At the r2SCAN level, Ru substituting for Cu at the Σ5 (310)[001] symmetric tilt grain boundary in θ-CuAl2 (2.2 solute atoms per nm²) (remark: may include another fault beside the boundary; the solute's site lies off the boundary plane) shows a d_min(Ru-Cu) of 2.36 Å, a d_min(Ru-Al) of 2.41 Å, a Bader charge of the Ru solute of -4.17 e and a normal expansion relative to the clean grain boundary of 0.03 Å.